Relaxed structures from a DFT study of interstitial C near the interface of nitrided SiO2 on the polar faces of 4H-SiC

They can include metastable forms and reference structures, such as a clean host or a free molecule. Learned potentials proposed many of the starting structures, and made any amorphous part.

A periodic cell (C84H3N13O62Si122, charge -1, net moment 1 μB), relaxed in r2SCAN:
284
Lattice="11.0972 0 0 -0.4268 11.089 0 -0.4669 -0.38 26.8402" pbc="T T T"
C 7.964 0.663 0.556
C 1.95 2.019 0.723
C 6.379 6.829 0.716
C 3.3 7.273 0.708
C 0.206 7.926 0.696
C 10.066 2.934 0.8
N 7.012 3.511 0.838
N 4.951 1.353 0.941
N 4.101 4.199 0.884
C 1.188 5.039 0.864
N 8.387 8.82 0.903
N 5.373 9.599 0.909
N 10.518 10.964 0.911
N 9.199 5.82 0.999
N 2.416 10.234 0.966
Si 9.694 1.127 1.312
Si 6.637 1.857 1.341
Si 4.995 7.905 1.341
Si 1.982 8.529 1.342
Si 10.047 9.291 1.296
Si 7.088 10.01 1.266
Si 1.539 0.31 1.371
Si 3.679 2.551 1.353
Si 0.713 3.314 1.418
Si 8.667 4.126 1.384
Si 2.953 5.478 1.397
Si 8.059 7.119 1.396
Si 4.097 10.757 1.379
Si -0.19 6.225 1.457
C 9.656 1.126 3.221
C 6.681 1.846 3.233
C 4.962 7.795 3.24
C 1.973 8.485 3.244
C 10.113 9.232 3.22
C 7.107 10.023 3.201
C 1.549 0.366 3.267
C 3.671 2.584 3.254
C 0.71 3.324 3.293
C 8.775 4.077 3.266
C 2.862 5.547 3.276
C -0.15 6.274 3.313
C 7.964 7.067 3.278
C 4.108 10.731 3.273
C 5.828 4.836 3.458
Si 8.818 10.479 3.849
Si 6.249 0.133 3.881
Si 3.256 0.866 3.9
Si 0.273 1.596 3.887
Si 8.372 2.347 3.88
Si 5.393 3.084 3.861
Si 2.423 3.823 3.905
Si 10.505 4.547 3.9
Si 7.536 5.336 3.898
Si 4.549 6.073 3.888
Si 1.568 6.769 3.895
Si 9.672 7.534 3.905
Si 6.678 8.296 3.874
Si 3.68 9.01 3.89
Si 0.703 9.728 3.883
C 6.256 0.132 5.788
C 3.267 0.871 5.797
C 0.279 1.6 5.784
C 8.389 2.346 5.781
C 5.408 3.084 5.781
C 2.424 3.83 5.796
C 10.521 4.56 5.792
C 7.546 5.324 5.803
C 4.551 6.065 5.799
C 1.567 6.78 5.796
C 9.671 7.532 5.797
C 6.678 8.277 5.784
C 3.687 9.004 5.795
C 0.709 9.729 5.785
C 8.818 10.473 5.762
Si 1.561 0.365 6.402
Si 9.669 1.105 6.393
Si 6.684 1.856 6.411
Si 3.708 2.598 6.408
Si 0.713 3.33 6.402
Si 8.811 4.079 6.402
Si 5.832 4.82 6.402
Si 2.855 5.557 6.414
Si -0.148 6.294 6.404
Si 7.963 7.045 6.42
Si 4.974 7.78 6.422
Si 1.987 8.504 6.426
Si 10.1 9.252 6.414
Si 7.111 9.994 6.409
Si 4.12 10.728 6.419
C 1.57 0.36 8.287
C 9.675 1.1 8.278
C 6.691 1.859 8.309
C 3.719 2.601 8.294
C 0.721 3.333 8.29
C 8.813 4.083 8.282
C 5.834 4.817 8.306
C 2.864 5.557 8.3
C -0.146 6.301 8.289
C 7.969 7.04 8.319
C 4.979 7.773 8.319
C 1.991 8.504 8.33
C 10.105 9.255 8.313
C 7.113 9.991 8.309
C 4.126 10.724 8.32
Si -0.13 -0.11 8.938
Si 7.972 0.626 8.937
Si 4.984 1.364 8.943
Si 2.022 2.076 8.89
Si 10.081 2.834 8.869
Si 7.116 3.59 8.935
Si 4.133 4.324 8.949
Si 1.151 5.09 8.894
Si 9.256 5.799 8.934
Si 6.26 6.54 8.947
Si 8.399 8.768 8.946
Si 3.276 7.273 8.962
Si 0.278 8.015 8.956
Si 5.407 9.491 8.953
Si 2.417 10.23 8.96
C 10.08 2.832 10.722
C -0.116 -0.101 10.848
C 7.98 0.63 10.839
C 4.985 1.363 10.843
C 2.038 2.065 10.756
C 7.13 3.594 10.836
C 1.159 5.102 10.76
C 9.266 5.797 10.842
C 6.269 6.54 10.848
C 8.407 8.775 10.844
C 4.141 4.325 10.865
C 3.273 7.266 10.874
C 0.273 8.013 10.87
C 5.407 9.48 10.858
C 2.417 10.225 10.876
Si 0.726 3.33 11.161
Si 9.702 1.14 11.444
Si 8.859 4.059 11.443
Si 7.985 7.043 11.448
Si 1.584 0.391 11.511
Si 6.693 1.87 11.451
Si 3.699 2.597 11.473
Si 5.86 4.818 11.49
Si 2.84 5.536 11.502
Si -0.125 6.271 11.499
Si 4.981 7.746 11.505
Si 1.979 8.491 11.5
Si 10.113 9.277 11.487
Si 7.113 9.996 11.466
Si 4.134 10.724 11.474
C 0.734 3.324 12.887
C 9.724 1.166 13.344
C 6.682 1.881 13.323
C 8 7.054 13.316
C 3.688 2.608 13.387
C 8.902 4.044 13.362
C 5.907 4.829 13.41
C 2.827 5.499 13.447
C 4.968 7.718 13.431
C 1.968 8.482 13.386
C 10.113 9.309 13.4
C 7.109 10.005 13.356
C 4.137 10.711 13.367
C 1.593 0.413 13.508
C -0.124 6.248 13.458
Si 0.357 1.834 13.911
Si 8.406 2.354 13.936
Si 2.212 3.731 13.905
Si -0.374 4.377 13.912
Si 7.67 5.326 13.941
Si 3.685 8.982 13.944
Si 6.256 0.157 13.966
Si 3.336 0.886 14.027
Si 5.424 3.125 14.009
Si 9.681 7.578 13.971
Si 6.7 8.259 13.987
Si 8.804 10.55 13.96
Si 4.555 5.958 14.08
Si 1.572 6.731 14.108
Si 0.72 9.74 14.089
C 0.732 3.292 15.208
H 6.716 8.25 15.468
O 8.393 2.192 15.576
O 7.992 5.437 15.552
O 3.495 8.951 15.569
O 8.557 10.739 15.595
N 6.308 0.409 15.71
O 3.647 0.97 15.652
O 4.569 5.676 15.724
N 9.529 7.763 15.682
N 5.384 3.103 15.772
N 0.747 9.43 15.836
N 1.656 6.801 15.887
Si 7.931 0.757 16.217
Si 5.066 1.465 16.321
H 0.715 3.267 16.297
Si 2.149 8.446 16.324
Si 9.031 6.302 16.447
O 10.406 5.438 16.728
Si -0.606 8.766 16.717
Si 5.039 4.495 16.766
Si 0.652 6.258 17.223
O 6.169 5.172 17.729
O 0.061 7.69 17.747
O 7.938 0.885 17.793
O 8.281 6.753 17.77
O 2.616 8.447 17.847
O 9.748 9.673 17.83
O 4.935 1.516 17.937
O 3.961 3.929 17.879
Si 6.932 6.342 18.546
O 1.225 5.657 18.633
O 6.026 7.68 18.678
O 0.37 0.588 18.784
Si 4.043 2.587 18.811
O 2.56 1.978 19.004
Si 10.057 10.452 19.212
Si 7.676 0.411 19.313
O 6.093 10.35 19.342
Si 2.538 8.839 19.404
O 2.165 10.412 19.452
Si 1.774 0.717 19.595
Si 5.619 8.834 19.745
O 9.072 -0.203 19.8
O 7.504 5.819 19.955
O 4.032 8.747 20
O 10.231 6.196 20.137
Si 0.779 6.333 20.095
O 1.518 7.804 20.131
O 7.48 1.765 20.166
O 4.68 2.796 20.265
O -0.339 9.767 20.538
Si 8.877 5.548 20.783
O 8.965 3.925 20.928
O 6.358 8.434 21.119
O 1.394 0.849 21.173
Si 7.96 2.732 21.393
O 1.288 5.591 21.436
Si 5.159 2.589 21.809
Si 0.218 10.636 21.824
O 6.581 3.374 21.957
O 5.493 1.029 22.149
O 7.548 10.539 22.143
O 8.667 6.24 22.217
O 8.728 1.874 22.538
Si 6.647 9.248 22.473
O 10.517 -0.021 22.752
O 4.027 3.002 22.832
O 1.271 9.877 22.786
Si 8.989 0.348 23.018
Si 1.433 5.659 23.069
O 5.274 9.747 23.141
O 7.494 8.31 23.442
Si 5.268 0.172 23.506
Si 7.857 6.749 23.496
O 2.328 6.965 23.463
O 1.974 4.281 23.63
O 6.509 5.9 23.687
O -0.015 5.993 23.756
O 3.711 0.178 23.859
Si 3.451 3.609 24.243
Si 2.01 10.339 24.167
O 4.079 5.149 24.254
O 8.669 0.002 24.584
Si 5.292 6.047 24.727
O 4.66 7.555 24.715
O 6.152 0.68 24.777
O 8.743 6.625 24.818
Si 3.03 7.55 24.785
O 2.506 9.054 24.983
O 1.446 0.101 25.108
O 2.525 2.513 25.103
Si 10.193 6.008 25.091
O -0.156 2.089 25.212
O 8.198 2.332 25.35
O 4.822 3.163 25.37
Si 7.588 0.804 25.513
O 9.899 4.444 25.474
Si 1.347 1.625 25.667
Si 9.665 2.88 25.816
O 2.629 6.691 26.126
O -0.216 7.09 26.137
C 5.669 5.6 26.472
H 0.77 4.646 26.614
Si 5.161 3.855 26.774

A periodic cell (C84H3N13O62Si122, charge -2), relaxed in r2SCAN:
284
Lattice="11.0972 0 0 -0.4268 11.089 0 -0.4669 -0.38 26.8402" pbc="T T T"
C 7.994 0.643 0.564
C 1.97 2.022 0.723
C 6.403 6.866 0.665
C 3.318 7.292 0.694
C 0.215 7.918 0.698
C 10.091 2.923 0.812
N 7.078 3.46 0.802
N 4.143 4.206 0.81
N 4.974 1.373 0.934
C 1.219 5.041 0.864
N 8.378 8.773 0.93
N 5.383 9.671 0.888
N 10.528 10.947 0.916
N 9.219 5.797 1.026
N 2.431 10.245 0.966
Si 9.716 1.116 1.322
Si 3.715 2.583 1.337
Si 5.031 7.977 1.259
Si 1.999 8.534 1.342
Si 10.045 9.267 1.306
Si 7.106 10.002 1.274
Si 1.552 0.311 1.373
Si 6.665 1.846 1.352
Si 0.739 3.317 1.423
Si 8.688 4.106 1.405
Si 3.01 5.477 1.379
Si 4.109 10.792 1.382
Si -0.169 6.216 1.467
Si 8.047 7.051 1.465
C 9.677 1.12 3.23
C 6.701 1.848 3.239
C 3.699 2.598 3.243
C 4.995 7.795 3.192
C 1.992 8.486 3.241
C 10.13 9.225 3.228
C 7.124 10.022 3.207
C 1.569 0.369 3.269
C 0.731 3.326 3.298
C 8.793 4.069 3.283
C 2.897 5.548 3.264
C -0.125 6.271 3.322
C 7.988 7.054 3.323
C 4.125 10.74 3.272
C 5.86 4.838 3.386
Si 5.43 3.147 3.845
Si 6.267 0.141 3.881
Si 3.28 0.883 3.891
Si 0.292 1.598 3.888
Si 8.389 2.344 3.885
Si 2.453 3.831 3.896
Si 10.519 4.544 3.904
Si 7.503 5.31 3.905
Si 4.621 6.039 3.854
Si 1.602 6.761 3.886
Si 9.691 7.525 3.919
Si 6.694 8.289 3.868
Si 3.711 9.003 3.867
Si 0.723 9.728 3.88
Si 8.835 10.474 3.852
C 6.273 0.13 5.791
C 3.284 0.873 5.795
C 0.296 1.6 5.788
C 8.406 2.343 5.79
C 5.424 3.073 5.784
C 2.446 3.832 5.795
C 10.541 4.558 5.799
C 7.576 5.322 5.82
C 4.565 6.077 5.792
C 1.586 6.78 5.793
C 9.694 7.532 5.81
C 6.693 8.274 5.786
C 3.707 9.003 5.784
C 0.727 9.729 5.786
C 8.835 10.471 5.768
Si 1.58 0.366 6.397
Si 9.684 1.105 6.392
Si 6.694 1.858 6.408
Si 3.732 2.599 6.402
Si 0.736 3.332 6.398
Si 8.828 4.082 6.405
Si 5.848 4.821 6.372
Si 2.882 5.563 6.404
Si -0.127 6.292 6.402
Si 7.981 7.036 6.417
Si 4.987 7.774 6.414
Si 2.008 8.502 6.415
Si 10.118 9.25 6.414
Si 7.124 9.989 6.405
Si 4.137 10.727 6.407
C 1.585 0.359 8.288
C 9.69 1.098 8.282
C 6.707 1.856 8.314
C 3.731 2.599 8.297
C 0.737 3.331 8.294
C 8.83 4.079 8.29
C 5.847 4.817 8.302
C 2.877 5.556 8.301
C -0.13 6.299 8.293
C 7.983 7.042 8.324
C 4.993 7.774 8.322
C 2.007 8.502 8.327
C 10.12 9.254 8.318
C 7.127 9.99 8.312
C 4.139 10.723 8.318
Si -0.115 -0.111 8.936
Si 7.986 0.625 8.934
Si 4.997 1.363 8.938
Si 2.037 2.075 8.888
Si 10.095 2.832 8.869
Si 7.128 3.591 8.929
Si 4.149 4.323 8.941
Si 1.167 5.088 8.891
Si 9.269 5.798 8.931
Si 6.272 6.537 8.939
Si 8.412 8.766 8.944
Si 5.421 9.489 8.948
Si 3.291 7.271 8.956
Si 0.294 8.013 8.951
Si 2.431 10.228 8.954
C 10.092 2.829 10.726
C 7.991 0.628 10.842
C 4.995 1.36 10.844
C 2.048 2.062 10.758
C 7.14 3.592 10.837
C 1.169 5.099 10.763
C 9.276 5.795 10.844
C 6.278 6.539 10.849
C 8.418 8.774 10.847
C -0.105 -0.103 10.851
C 4.15 4.323 10.866
C 3.283 7.264 10.876
C 0.283 8.011 10.871
C 5.417 9.48 10.86
C 2.427 10.222 10.877
Si 0.736 3.328 11.16
Si 9.713 1.138 11.442
Si 6.703 1.868 11.447
Si 8.868 4.058 11.439
Si 7.993 7.041 11.443
Si 1.594 0.388 11.508
Si 3.709 2.595 11.468
Si 5.869 4.817 11.485
Si 2.85 5.535 11.499
Si -0.115 6.269 11.495
Si 4.99 7.745 11.501
Si 1.988 8.488 11.499
Si 10.122 9.275 11.484
Si 7.123 9.994 11.463
Si 4.143 10.721 11.472
C 0.742 3.321 12.888
C 9.731 1.165 13.347
C 6.689 1.878 13.322
C 8.004 7.051 13.314
C 3.695 2.605 13.387
C 8.907 4.043 13.365
C 5.911 4.826 13.409
C 4.974 7.717 13.434
C 1.973 8.478 13.392
C 10.119 9.306 13.402
C 7.116 10.003 13.356
C 4.142 10.706 13.37
C 1.599 0.41 13.511
C 2.832 5.497 13.45
C -0.12 6.245 13.459
Si 0.364 1.832 13.912
Si 8.412 2.353 13.934
Si 2.219 3.729 13.905
Si -0.368 4.375 13.911
Si 7.672 5.324 13.937
Si 3.689 8.977 13.949
Si 6.262 0.155 13.961
Si 3.341 0.883 14.025
Si 5.429 3.123 14.005
Si 9.685 7.575 13.967
Si 6.706 8.257 13.984
Si 8.81 10.549 13.959
Si 4.56 5.956 14.076
Si 1.574 6.726 14.111
Si 0.725 9.737 14.089
C 0.738 3.292 15.21
H 6.723 8.249 15.466
O 8.396 2.191 15.577
O 7.978 5.438 15.553
O 3.492 8.939 15.576
O 8.559 10.74 15.596
N 6.311 0.406 15.707
O 3.65 0.967 15.653
O 4.569 5.674 15.723
N 9.522 7.761 15.681
N 5.388 3.101 15.77
N 0.743 9.424 15.841
N 1.644 6.792 15.897
Si 7.931 0.756 16.213
Si 5.07 1.463 16.316
H 0.721 3.267 16.299
Si 2.142 8.436 16.327
Si 9.015 6.304 16.446
O 10.386 5.437 16.732
Si -0.616 8.764 16.714
Si 5.037 4.491 16.762
Si 0.629 6.257 17.231
O 6.16 5.169 17.73
O 7.925 0.887 17.79
O 8.264 6.757 17.771
O 0.042 7.691 17.753
O 9.727 9.669 17.824
O 4.939 1.513 17.932
O 3.957 3.925 17.873
O 2.6 8.429 17.855
Si 6.914 6.346 18.546
O 1.167 5.651 18.655
O 6 7.682 18.671
O 0.351 0.588 18.753
Si 4.035 2.578 18.8
O 2.549 1.967 18.961
Si 10.036 10.459 19.199
Si 7.652 0.412 19.308
O 6.074 10.346 19.337
Si 2.51 8.83 19.409
O 2.138 10.405 19.439
Si 1.755 0.717 19.564
Si 5.595 8.833 19.744
O 9.055 -0.192 19.791
O 7.472 5.83 19.959
O 4.008 8.748 20.003
Si 0.731 6.334 20.119
O 1.489 7.8 20.141
O 7.444 1.761 20.162
O 10.178 6.226 20.202
O 4.652 2.773 20.262
O -0.354 9.785 20.526
Si 8.821 5.546 20.823
O 8.93 3.919 20.917
O 1.371 0.877 21.137
O 6.336 8.43 21.113
Si 7.922 2.731 21.392
O 1.246 5.571 21.441
Si 5.123 2.598 21.816
Si 0.202 10.668 21.805
O 6.545 3.391 21.942
O 7.548 10.514 22.134
O 5.475 1.05 22.184
O 8.535 6.166 22.273
O 8.678 1.867 22.534
Si 6.627 9.239 22.473
O 10.502 0.014 22.728
O 3.972 3.028 22.804
O 1.266 9.922 22.757
Si 8.967 0.344 23.015
Si 1.36 5.631 23.081
O 5.257 9.759 23.125
O 7.444 8.289 23.45
Si 5.261 0.175 23.534
O 2.213 6.969 23.463
O 1.895 4.25 23.641
Si 7.767 6.721 23.568
O -0.099 5.969 23.742
O 6.413 5.913 23.841
O 3.707 0.166 23.894
Si 3.423 3.619 24.239
O 3.968 5.179 24.214
Si 1.97 10.366 24.164
O 8.663 -0.022 24.574
O 4.536 7.604 24.698
O 6.16 0.662 24.798
Si 5.122 6.083 24.803
Si 2.912 7.567 24.781
O 8.702 6.635 24.855
O 2.377 9.06 24.986
O 1.405 0.133 25.084
O 2.55 2.501 25.106
Si 10.149 6.006 25.109
O -0.142 2.13 25.209
O 8.219 2.304 25.346
O 4.857 3.209 25.306
Si 7.603 0.784 25.533
O 9.862 4.447 25.495
Si 1.347 1.647 25.678
Si 9.666 2.879 25.835
O 2.563 6.7 26.123
O -0.233 7.088 26.132
C 5.631 5.618 26.493
H 0.785 4.649 26.612
Si 5.282 3.839 26.729

A periodic cell (C84H3N13O62Si122, charge +2), relaxed in HSE06:
284
Lattice="11.0972 0 0 -0.4268 11.089 0 -0.4669 -0.38 26.8402" pbc="T T T"
C 7.986 0.698 0.572
C 2.03 2.064 0.72
C 3.312 7.284 0.729
C 0.182 7.943 0.676
C 10.126 2.943 0.833
C 1.219 5.064 0.885
C 6.33 6.628 0.903
N 8.379 8.796 0.929
N 5.403 9.57 0.918
N 10.545 10.981 0.926
N 5.003 1.377 0.953
N 7.087 3.613 1.011
N 4.196 4.286 0.997
N 9.231 5.837 1.037
N 2.449 10.253 0.963
Si 9.728 1.139 1.349
Si 1.981 8.559 1.345
Si 10.066 9.311 1.334
Si 7.107 10.028 1.314
Si 1.576 0.333 1.39
Si 6.681 1.875 1.388
Si 3.743 2.569 1.395
Si 4.943 7.955 1.436
Si 4.121 10.776 1.409
Si 0.767 3.334 1.452
Si 8.79 4.131 1.489
Si 2.934 5.523 1.478
Si -0.145 6.255 1.493
Si 8.165 7.143 1.517
Si 5.798 4.634 1.562
C 9.683 1.14 3.24
C 1.989 8.501 3.239
C 10.128 9.247 3.232
C 7.13 10.04 3.219
C 1.579 0.388 3.269
C 6.71 1.864 3.267
C 3.711 2.601 3.279
C 0.748 3.341 3.311
C 8.831 4.096 3.333
C 2.883 5.571 3.325
C -0.121 6.295 3.335
C 7.976 7.071 3.329
C 4.986 7.797 3.275
C 4.138 10.745 3.281
C 5.856 4.854 3.352
Si 6.273 0.149 3.921
Si 3.281 0.879 3.928
Si 0.301 1.612 3.916
Si 8.41 2.355 3.929
Si 5.419 3.076 3.946
Si 2.449 3.834 3.949
Si 1.588 6.796 3.942
Si 6.701 8.325 3.925
Si 3.688 9.032 3.922
Si 0.724 9.75 3.903
Si 8.842 10.499 3.885
Si 10.555 4.566 3.956
Si 7.572 5.334 3.975
Si 4.566 6.08 3.964
Si 9.71 7.554 3.953
C 6.276 0.146 5.804
C 3.291 0.884 5.807
C 0.301 1.615 5.794
C 8.413 2.358 5.805
C 5.433 3.104 5.811
C 2.449 3.842 5.817
C 10.551 4.577 5.821
C 7.559 5.334 5.83
C 4.58 6.073 5.824
C 1.588 6.8 5.817
C 9.69 7.546 5.817
C 6.697 8.293 5.804
C 3.706 9.016 5.804
C 0.729 9.744 5.788
C 8.838 10.487 5.775
Si 1.581 0.378 6.424
Si 9.693 1.117 6.421
Si 6.711 1.867 6.448
Si 3.725 2.609 6.441
Si 0.737 3.341 6.435
Si 8.838 4.09 6.437
Si 2.873 5.57 6.447
Si -0.125 6.31 6.44
Si 10.121 9.269 6.441
Si 7.132 10.011 6.441
Si 4.14 10.742 6.446
Si 5.853 4.833 6.457
Si 7.982 7.06 6.455
Si 4.993 7.796 6.454
Si 2.004 8.522 6.455
C 1.586 0.372 8.291
C 9.693 1.111 8.287
C 6.709 1.871 8.321
C 3.736 2.612 8.304
C 0.739 3.344 8.303
C 8.83 4.097 8.295
C 5.851 4.829 8.327
C 2.88 5.571 8.309
C -0.131 6.317 8.302
C 7.985 7.053 8.33
C 4.994 7.787 8.328
C 2.006 8.519 8.336
C 10.122 9.269 8.32
C 7.13 10.004 8.318
C 4.142 10.736 8.326
Si 2.037 2.085 8.904
Si 10.096 2.844 8.885
Si 1.166 5.103 8.909
Si -0.114 -0.097 8.955
Si 7.991 0.638 8.956
Si 5 1.375 8.959
Si 7.135 3.601 8.958
Si 4.146 4.335 8.969
Si 9.272 5.812 8.956
Si 6.275 6.555 8.967
Si 3.289 7.287 8.978
Si 0.294 8.03 8.974
Si 8.416 8.781 8.962
Si 5.423 9.504 8.968
Si 2.431 10.244 8.974
C 10.088 2.842 10.725
C -0.106 -0.089 10.849
C 7.993 0.641 10.841
C 4.997 1.375 10.841
C 2.049 2.074 10.755
C 7.143 3.605 10.84
C 1.169 5.115 10.759
C 9.276 5.808 10.845
C 8.419 8.787 10.843
C 4.152 4.337 10.864
C 6.28 6.552 10.85
C 3.283 7.278 10.871
C 0.282 8.025 10.87
C 5.419 9.491 10.855
C 2.426 10.238 10.871
Si 0.736 3.342 11.155
Si 1.592 0.403 11.515
Si 9.713 1.151 11.453
Si 6.705 1.881 11.452
Si 3.708 2.609 11.472
Si 8.871 4.07 11.454
Si 5.87 4.829 11.492
Si 2.849 5.547 11.501
Si -0.117 6.283 11.504
Si 7.995 7.055 11.451
Si 4.99 7.758 11.507
Si 1.989 8.504 11.496
Si 10.122 9.289 11.491
Si 7.125 10.007 11.467
Si 4.145 10.734 11.469
C 0.738 3.335 12.875
C 9.732 1.178 13.345
C 6.69 1.891 13.313
C 8.005 7.065 13.309
C 7.117 10.014 13.346
C 4.143 10.719 13.348
C 3.692 2.62 13.37
C 8.909 4.056 13.364
C 5.911 4.837 13.398
C 2.829 5.507 13.426
C -0.122 6.258 13.446
C 4.974 7.726 13.42
C 1.974 8.494 13.372
C 10.117 9.32 13.394
C 1.594 0.423 13.49
Si 6.263 0.165 13.943
Si 0.364 1.847 13.9
Si 8.411 2.364 13.935
Si 2.216 3.742 13.889
Si -0.366 4.388 13.905
Si 7.671 5.337 13.93
Si 3.691 8.991 13.928
Si 3.337 0.894 13.995
Si 5.426 3.132 13.991
Si 9.685 7.589 13.963
Si 6.705 8.27 13.977
Si 8.808 10.561 13.957
Si 4.554 5.965 14.057
Si 1.576 6.743 14.074
Si 0.724 9.751 14.073
C 0.743 3.306 15.188
O 7.965 5.46 15.54
H 6.718 8.266 15.457
O 3.497 8.956 15.547
O 3.638 0.968 15.612
O 8.389 2.197 15.572
O 8.554 10.747 15.59
N 6.308 0.41 15.681
N 5.378 3.1 15.748
O 4.543 5.668 15.692
N 9.518 7.783 15.675
N 1.651 6.809 15.843
N 0.747 9.434 15.816
Si 7.922 0.762 16.196
Si 5.057 1.456 16.266
H 0.729 3.276 16.275
Si 2.146 8.449 16.281
Si 9.001 6.325 16.43
Si 5.009 4.488 16.725
O 10.375 5.45 16.687
Si -0.599 8.774 16.698
Si 0.636 6.256 17.142
O 6.107 5.184 17.707
O 8.224 6.77 17.747
O 0.059 7.676 17.713
O 7.904 0.881 17.779
O 3.923 3.909 17.826
O 2.614 8.444 17.806
O 9.8 9.684 17.838
O 4.88 1.471 17.874
Si 6.87 6.354 18.504
O 1.227 5.655 18.553
Si 3.99 2.548 18.707
O 5.969 7.683 18.713
O 0.27 0.659 18.866
O 2.505 1.988 18.981
Si 10.013 10.463 19.227
Si 7.624 0.378 19.273
Si 2.478 8.859 19.339
O 6.021 10.348 19.334
O 2.068 10.42 19.383
Si 1.719 0.736 19.582
Si 5.534 8.848 19.745
O 8.992 -0.278 19.779
O 7.434 5.805 19.916
O 10.167 6.135 19.948
Si 0.697 6.379 19.937
O 3.947 8.774 20.002
O 4.694 2.702 20.145
O 1.437 7.835 20.06
O 7.425 1.708 20.174
Si 8.841 5.514 20.645
O -0.388 9.807 20.582
O 8.863 3.903 20.905
O 1.434 0.848 21.192
O 6.22 8.483 21.167
Si 7.884 2.698 21.372
O 1.133 5.696 21.355
Si 5.095 2.441 21.665
Si 0.208 10.67 21.835
O 6.464 3.272 21.963
O 5.437 0.928 22.148
O 8.772 6.263 22.079
O 7.587 10.502 22.165
O 8.66 1.881 22.546
Si 6.655 9.246 22.497
O 3.796 2.824 22.553
O 10.534 0.063 22.79
O 1.245 9.89 22.823
Si 1.22 5.72 22.946
Si 8.987 0.368 23.015
O 6.414 5.854 23.121
Si 7.839 6.68 23.28
O 1.687 4.238 23.372
O 7.495 8.228 23.402
O 5.386 9.747 23.361
O 2.345 6.759 23.488
Si 5.301 0.168 23.567
Si 3.033 3.488 23.779
O -0.115 6.096 23.765
O 3.749 0.137 23.933
Si 5.197 5.764 24.107
O 4.151 4.604 24.247
Si 2.034 10.305 24.172
O 4.624 7.187 24.55
O 8.636 0.033 24.586
O 8.545 6.374 24.698
O 6.14 0.862 24.795
Si 3.007 7.443 24.774
O 2.567 8.964 24.91
O 2.601 2.527 25.003
Si 10.068 6.015 25.088
O 1.53 0.092 25.162
O -0.072 2.125 25.243
O 8.248 2.373 25.403
Si 7.599 0.859 25.521
O 9.973 4.453 25.524
O 6.194 5.245 25.533
Si 1.416 1.623 25.677
Si 9.726 2.889 25.853
O -0.389 7.137 26.123
O 2.708 6.656 26.166
H 0.796 4.691 26.636
C 6.025 5.792 26.563
